| formula | symmetry | system | method | remark | result |
|---|---|---|---|---|---|
| originally adsorbate-free (111) facet of bixbyite In₂O₃ after an uptake of 3.4 HF per nm² | - | A = 1.78 nm² per surface cell | HSE06//r2SCAN+rVV10 | a rebuilt layer, which a real surface needn't reach | shift of the vacuum level from the unmodified surface (against the potential deep in the slab) 0.06 eV |
| gas-phase conversion of MoCl₅ to Mo(NH₂NH)Cl₄ via protonolysis by N₂H₄ with release of HCl | - | - | ωB97X-D3(BJ) | - | Mo-Cl distance (reacting bond in the first reactant) 2.28 Å; Mo-Cl Mayer bond order (reacting bond in the first reactant) 1.13; Hirshfeld charge on the Mo in the first reactant 0.65 e; H-N distance (reacting bond in the second reactant) 1.02 Å; H-N Mayer bond order (reacting bond in the second reactant) 0.99 |
| gas-phase reaction In(tBu)Cl2 → InHCl2 + Me2C=CH2 | - | - | r2SCAN-D4//PBE0-D3(BJ) | not checked against measurements | activation enthalpy at 298 K (one step) 201.3 kJ/mol |
| rutile TiO₂ with 2 Al_Ti and 1 V_O per 16-f.u. cell | - | most stable configuration found, (110)-oriented film at 50% of the strain needed to lattice-match SnO₂, Cm symmetry, axes of the ideal rutile cell (a ≤ b) | PBEsol | not checked against measurements; the rutile cell can't hold a distortion that may lower it; for one orientation of the dopants | lattice constant a 4.575 Å; lattice constant b 4.575 Å; lattice constant c 3.072 Å; volume per formula unit 32.14 Å³; largest deviation of a cell angle from 90° 1.4 degrees |
| silanol-terminated SiO₂(101) in the α-cristobalite structure, αOH = 4.9 OH/nm² (single silanols only) | - | reaction Zn-O-H* + Hf(NMe2)4 → Zn-O-Hf(NMe2)3* + HNMe2 (next cycle's ligand exchange; following O-H* + ZnMe2 → O-ZnMe* + CH4 and then O-ZnMe* + H2O → O-Zn(OH)* + CH4; the grafted Zn is bonded to one O and one OH of the surface), lateral cell area of 1.63 nm² | r2SCAN+rVV10 | not checked against measurements | adsorption energy before reaction (negative if bound) -2.07 eV; reaction energy (from the separated reactants to the separated products) -1.51 eV; reaction energy (from the separated reactants to the adsorbed products, before desorption) -2.82 eV; desorption energy of the gaseous product 1.31 eV |
| MoO* dissociation to Mo* and O* on Mo(110) at a preadsorbed C coverage of 7.1 nm⁻² | - | lateral cell area: 1.12 nm² | RPBE//rev-vdW-DF2 | the layer has a lower arrangement that the search missed; the surface itself rearranges; the layer rearranges into a higher form than its reference, and a lower one may exist; the search may have missed a lower arrangement of the layer; may include a further rebuilding of the surface; only an estimate, as no saddle converged | energy of the transition state less that on the clean surface, both relative to the gas -1.04 eV |
| baddeleyite (ZrO₂) | - | oxygen-site hydrogen, O site with CN = 3, q = +1, defect conc. 1E20/cm3, excl. free-carrier scattering, direction-averaged | PBEsol (partly with r2SCAN force constants) + T-matrix and Boltzmann transport | the same calculation in r2SCAN missed its lab check on dopants that give free carriers; the defect's scattering is probably a little low; the host's anharmonic force constants fit less well than usual | reduction of the lattice thermal conductivity at 300 K 5.7 %; added thermal resistivity at 300 K 5.6 m K/kW |
| isolated neutral Sc–Zr diatomic system | - | lowest electronic state found, unrestricted calculation | scalar-relativistic Hartree-Fock | unlike r2SCAN's | net number of unpaired spins (1.6 Å apart) 5; net number of unpaired spins (2 Å apart) 7; net number of unpaired spins (2.2 Å apart) 7 |
| wurtzite-phase AlN (0001) layer between two grounded C-terminated TiC (111) contacts | - | 8 cation layers thick, rock-salt TiC strained to match the film, abrupt interfaces, single domain | RPBE on r2SCAN+rVV10 geometries | not checked against measurements | out-of-plane electric field in the film (negative if it opposes the polarization) 14.2 MV/cm |
| amorphous Al₂O₃ surface bearing 7.2 OH groups per nm² | - | reaction O-H* + MoO2Br2 → O-MoO2Br* + HBr at a full inhibitor layer of (dimethylamino)trimethylsilane (bound by SiMe3(NMe2) + H* → SiC3H9* + C2H7N; 2.7 per nm²), less one molecule per cell,, slab cell with a surface area of 1.11 nm² | r2SCAN+rVV10 | not checked against measurements; one patch of a glass that a learned potential made; the slab has a lower form | transition-state energy (relative to the separated reactants) -0.75 eV; activation barrier (from the adsorbed state) 0.67 eV; shift of the transition-state energy by the inhibitor (inhibited less uninhibited surface, each at its best site) 0.27 eV; reaction energy (from the separated reactants to the adsorbed products) -0.92 eV; reaction energy (from the separated reactants to the separated products) -0.50 eV |
| CH₂-bridged OSG (SiCOH) with CH₂ at 25% of the bridging sites (modeled as Si₃₂C₁₆O₄₈H₃₂) | - | one NO molecule, saddle-point configuration at one amorphous cell's Si7O7 ring bottleneck, nearest atom 2.4 Å from the center in the gas-free matrix, minimum penetrant–matrix distance N–O 2.57 Å | r2SCAN+rVV10 | the glass is a bond-switching model; the search can miss sites where the gas takes an electron or reacts | Bader charge of the molecule -0.02 e; share of the free molecule's spin that stays on it 0.97; bond length in the molecule 1.164 Å; largest displacement of an atom of the glass 0.23 Å; strain energy of the glass 0.14 eV |
| *AlH(N(CH₃)₃) → *Al(N(CH₃)₃) + *H step on copper (111) | - | - | r2SCAN+rVV10//rev-vdW-DF2 | the same calculation in rev-vdW-DF2 missed its lab check | activation barrier from the adsorbed reactant 0.18 eV |
| solid C8H12Ge (SMILES C=[CH][Ge]([CH]=C)([CH]=C)[CH]=C) | - | molecular crystal, space group Pbca, 8 formula units per primitive cell, hypothetical packing copied from the Si analogue | r2SCAN-D4//rev-vdW-DF2 | the same calculation in rev-vdW-DF2 missed its lab check on differences between like compounds | static sublimation energy (no vibrations) 66.1 kJ/mol; sublimation enthalpy at 298 K (estimated as the static energy minus 2RT) 61.1 kJ/mol; D4 dispersion part of the static sublimation energy 42.3 kJ/mol |
| BN | F-43m | Frank partial of interstitial type, Burgers vector 1/3⟨111⟩, line along ⟨110⟩, fault plane (111), lowest core structure found, dipole array with cores 12 Å apart | r2SCAN | not checked against measurements | prelogarithmic elastic factor 1.013 eV/Å; excess volume per unit length (mean of the B and N cores) 2.5 Å³/Å |
| gas-phase negative ion formation via e⁻ + SiCl₂(OH) → SiCl(OH)⁻ + Cl | - | - | PBE0-D3(BJ)//ωB97X-D3(BJ) | not checked against measurements | thermochemical threshold energy at 0 K 2.32 eV |
| clean Si(001)-2×1, with one Ge atom just under the site | - | reaction GeH4(g) → GeH3* + H* (dissociative adsorption) at the two atoms of one dimer (bare Si and bare Si), 2.36 nm² cell | r2SCAN+rVV10 | not checked against measurements | adsorption energy before reaction (negative if bound) -0.46 eV; reaction energy (from the separated reactants to the product) -2.42 eV |
| the aqueous cleavage of the Sb-O bond of Sb(OH)2-OSb(OH)2 (a cluster model of the native oxide of a III-V compound of Sb) by HF2⁻ | - | 3 further explicit waters, etchant at 1 mol/L, associative path | ωB97M-V/SMD//B3LYP-D4 | this method missed its lab check | Gibbs energy barrier at 25 °C (largest rise from the reactants or any minimum reached first) 34.5 kJ/mol; log10 of the Eyring rate per bond in s⁻¹ (25 °C, 1 mol/L of etchant) 6.7; log10 of the second-order Eyring rate constant per bond in L mol⁻¹ s⁻¹ (25 °C, dilute limit) 6.7 |
| aluminum nitride AlN | - | hydrogen in an interstitial position neighboring nitrogen-site carbon, charge +1, spin 1/2, about Cs symmetry, nucleus: C with 1 H at 1.10 Å and 4 Al at 2.00 to 2.22 Å, part of the defect and with the most spin | r2SCAN on HSE06 geometries | - | net spin on the atom (in its Voronoi cell) 0.531 electrons |
| a-Si₃N₄ slab terminated by NH₂ (4.3 nm⁻²) and NH (4.3 nm⁻²) | - | reaction N-H* + MoO2Cl2 → N-MoO2Cl* + HCl at a full inhibitor layer of CF3COOH (bound by CF3COOH + NH2* → C2O2F3* + NH3; 3.4 per nm²), slab cell with a surface area of 1.16 nm² | HSE06-D3(BJ)//r2SCAN+rVV10 | not checked against measurements; its edge-sharing tetrahedra may be unusually reactive; one patch of a glass that a learned potential made; the slab has a lower form | transition-state energy (relative to the separated reactants) 0.59 eV; activation barrier (from the adsorbed state) 1.42 eV; reaction energy (from the separated reactants to the adsorbed products) 0.27 eV; reaction energy (from the separated reactants to the separated products) 0.02 eV |
| bare Ru(0001) slab | - | reaction [C5H14NSi]* + HfCp(OMe)3 → OMe* + [C5H14NSi]Hf(C5H5)(OMe)2* (HfCp(OMe)3 = (cyclopentadienyl)trimethoxohafnium) at a full inhibitor layer of (dimethylamino)trimethylsilane (bound by SiMe3(NMe2) → SiC5H14N* + ½ H2; 1.9 per nm²), slab cell with a surface area of 1.57 nm² | r2SCAN+rVV10 | not checked against measurements; an unconfirmed saddle | transition-state energy (relative to the separated reactants) 1.43 eV; activation barrier (from the adsorbed state) 1.82 eV |
| the gas-phase dissociation HfOBr⁺ → HfBr⁺ + O | - | - | ωB97M-V//ωB97X-D3(BJ) | not checked against measurements; spin-contaminated | dissociation energy at 0 K 6.72 eV |
| gas-phase reaction Hf(MeCp)2(CH3)2 + SiH3OH → Hf(OSiH3)(MeCp)(CH3)2 + MeCpH | - | second reactant: a molecular model of a lone silanol, in its smallest model; surface modeled: silica; MeCpH: 1-methylcyclopentadiene | ωB97X-D3(BJ) | - | Hf-O distance (new bond in the first product) 1.95 Å; Hf-O Mayer bond order (new bond in the first product) 0.96; Hirshfeld charge on the Hf in the first product 0.69 e; H-C distance (new bond in the second product) 1.11 Å; H-C Mayer bond order (new bond in the second product) 0.92 |
| gaseous Mg(EtCp)2 | - | name: bis(ethylcyclopentadienyl)magnesium | binary-encounter-Bethe (BEB) theory on Hartree-Fock orbitals with an ωB97M-V threshold | not checked against measurements | total electron-impact ionization cross section at 8 eV 0.0408 Å²; total electron-impact ionization cross section at 10 eV 1.43 Å²; total electron-impact ionization cross section at 12 eV 3.12 Å²; total electron-impact ionization cross section at 15 eV 6.08 Å²; total electron-impact ionization cross section at 20 eV 13.2 Å²; total electron-impact ionization cross section at 30 eV 23.8 Å² |
| SiO₂-covered Si(110) | - | Si atom (bonded to 1 H at 1.60 Å, 1 O at 1.63 Å and 2 Si at 2.33 to 2.34 Å; bonded to the added H; 0.4 Å into the Si from the interface) at interstitial H (charge +1; 1.4 Å into the Si from the interface) in a stack | HSE06 ΔSCF | atoms' shifts narrowly missed their lab check; one small model of the interface; the frozen core made Si's shifts 12% too large in test molecules | core-level Si 2p binding-energy shift (relative to the same atom without the defect) 1.03 eV |
| interstitial metal atom, Ba, in a-SiN:H with hydrogen concentration of 20 at.% | - | q = 0, average of the lowest-energy sites of the cells | r2SCAN | the glass is a bond-switching model | Bader charge of Ba 1.56 e; net spin moment 0 μB |
| an isolated pair of neutral In and Xe atoms | - | lowest electronic state found, relative to the separate atoms | scalar-relativistic LDA | not checked against measurements | interaction energy (0.35 Å apart) 9572.7 eV; interaction energy (0.4 Å apart) 6692.9 eV; interaction energy (0.45 Å apart) 4845.0 eV; interaction energy (0.5 Å apart) 3583.9 eV; interaction energy (0.6 Å apart) 2020.2 eV; interaction energy (0.7 Å apart) 1186.6 eV |
| orthorhombic lutetium osmium boride LuOsB₂ | #62 | r2SCAN-relaxed structure, b < a < c | PBEsol | - | ballistic conductance per area (across the (111) plane) 0.252 ×10¹⁵ S/m² |
| zinc atom replacing molybdenum in a free-standing 2H-MoS₂ monolayer | - | - | HSE06 | such values missed their lab check | transition level above valence band (+1/0) 0.26 eV; transition level below conduction band (+1/0) 1.97 eV; transition level relative to the vacuum level (+1/0) -6.12 eV; transition level above valence band (0/-1) 1.15 eV; transition level below conduction band (0/-1) 1.07 eV; transition level relative to the vacuum level (0/-1) -5.23 eV |
| clean TiN(100) surface | - | diethyl disulfide adsorbed, slab cell with a surface area of 1.16 nm² | transition-state theory on r2SCAN+rVV10 | not checked against measurements | Arrhenius activation energy of molecular desorption (250 °C) 0.99 eV; log10 of the prefactor of molecular desorption in s⁻¹ (250 °C) 17.3; log10 of the rate constant of molecular desorption in s⁻¹ (150 °C) 5.4; log10 of the rate constant of molecular desorption in s⁻¹ (250 °C) 7.7; log10 of the rate constant of molecular desorption in s⁻¹ (350 °C) 9.2; log10 of the rate constant of molecular desorption in s⁻¹ (450 °C) 10.3 |
| anatase polymorph of TiO₂ doped substitutionally with 2 Sc (for Ti) and interstitially with 2 H per 8 formula units | - | lowest in energy of the arrangements tried, relaxed to σij = 0, P1̄ space group | r2SCAN+rVV10 | not checked against measurements | calculated band gap 2.6 eV |
| the reaction AlH2(Cp)* → AlH(Cp)* + H* on Al-terminated γ-TiAl(110) | - | - | harmonic transition-state theory on optB88-vdW//rev-vdW-DF2 | the same calculation in rev-vdW-DF2 missed its lab check on barriers; a bond is so stretched that an adsorbate may be little more than its pieces; the saddle has no imaginary mode on a rigid slab; the path may not begin at the reactant's pose | log10 of the forward rate constant in s⁻¹ (200 °C) 10.6; log10 of the forward rate constant in s⁻¹ (300 °C) 10.9; log10 of the forward rate constant in s⁻¹ (400 °C) 11.2 |
| amorphous In-Ga-Zn oxide (In:Ga:Zn = 5:1:6) | - | H atom (neighbours Zn at 1.60 Å (which has 3 O), Zn at 1.69 Å (4 O); nearest O at 2.27 and 2.57 Å) at an O vacancy holding one H (charge 0; as H on metal; the missing O was bonded to 2 In and 2 Zn; nearest metals In at 1.8 Å, In at 2.0 Å, In at 2.5 Å, Zn at 2.5 Å and Zn at 2.8 Å) | HSE06 on r2SCAN geometries | not checked against measurements; a learned potential made the glass; it may ionize in a larger cell; this form is never the stable one in HSE06 | isotropic ¹H hyperfine coupling 57.7 MHz; principal ¹H hyperfine value (smallest in size) 55.9 MHz; principal ¹H hyperfine value (middle in size) 56.0 MHz; principal ¹H hyperfine value (largest in size) 61.2 MHz |